DFT results

When S at the O position (site 1 of 2) in BaO2 (space group Cmce) (1-in-16 replacement) is calculated with DFT-HSE06, the calculated max. energy gap near EF is 4.149 eV and the calculated energy of the lowest unoccupied state relative to the highest occupied state is 4.149 eV.

When Cl substituting for I (site 3 of 3) in CuInBrI3 (space group P1) (1 in 15) is calculated with PBEsol+D3(BJ), the calculated max. energy gap near EF is 1.241 eV and the calculated energy of the lowest unoccupied state relative to the highest occupied state is 1.241 eV.

When I at the Cl position (site 2 of 2) in Cu2SnCl6 (space group R3) (1-in-24 replacement) is calculated with r²SCAN+rVV10, the calculated max. energy gap near EF is 2.236 eV and the calculated energy of the lowest unoccupied state relative to the highest occupied state is 0.951 eV.

We ran r²SCAN+D3(BJ) on Li at the Zn position (site 4 of 5) in Mg3Zn5S5Se3 (space group Pm) (1-in-10 replacement) and found that its calculated max. energy gap near EF is 2.425 eV and its calculated energy of the lowest unoccupied state relative to the highest occupied state is 0.000 eV.

When ThCdNAs (space group R-3m) is calculated with DD-r²SCANH, the calculated max. energy gap near EF is 1.230 eV and the calculated energy of the lowest unoccupied state relative to the highest occupied state is 1.230 eV.

We ran DFT-HSE06 on a neutral Rb interstitial in RbAgSiF6 (space group P312) (27-atom cell) and found that its calculated max. energy gap near EF is 4.462 eV and its calculated energy of the lowest unoccupied state relative to the highest occupied state is 0.000 eV.

When Sr at the Ba position (6-fold site) in Ba3Mg2As4 (space group C2/m) (1-in-12 replacement) is calculated with PBE0 (remark: doubtful: the run may have ended in a false, metastable or unconverged electronic or spin state), the calculated max. energy gap near EF is 0.446 eV and the calculated energy of the lowest unoccupied state relative to the highest occupied state is 0.446 eV.

When In at the Hg position (site 1 of 2) in Hg2Zn4S5Se (space group P3m1) (1-in-6 replacement) is calculated with r²SCAN+SOC, the calculated max. energy gap near EF is 0.717 eV and the calculated energy of the lowest unoccupied state relative to the highest occupied state is 0.000 eV.

We ran DFT (LDA) on Cu2AlBS4 (space group I-4) and found that its calculated max. energy gap near EF is 1.835 eV and its calculated energy of the lowest unoccupied state relative to the highest occupied state is 1.835 eV.

When Br at the Te position (site 4 of 4) in Zn2SeTe (space group P3m1) (1-in-12 replacement) is calculated with DFT-HSE06, the calculated max. energy gap near EF is 1.517 eV and the calculated energy of the lowest unoccupied state relative to the highest occupied state is 0.000 eV. In the lab, undoped ZnSe0.5Te0.5 (alloy, F-43m) shows a band gap of 2.12 eV.

When neutral antisite As on the In sublattice (site 1 of 2) in In4Ga2P3As3 (space group P-4m2) (24 atoms per supercell) is calculated with DFT-HSE06, the calculated max. energy gap near EF is 0.573 eV and the calculated energy of the lowest unoccupied state relative to the highest occupied state is 0.573 eV.

When Cd at the Y position (site 1 of 2) in hexagonal YGaO3 (space group P6_3cm) (1-in-6 replacement) is calculated with DFT-HSE06, the calculated max. energy gap near EF is 3.767 eV, the calculated energy of the lowest unoccupied state relative to the highest occupied state is 0.000 eV, the net spin magnetization integrated over the cell is 1 μ_B and the largest atomic spin magnetic moment is 0.140 μ_B.